DFT results

## BFH2Mg3O5 (space group P21/m)
r²SCAN, of the electrons alone, at long wavelengths results
refraction index: 1.580
double refraction: 0.036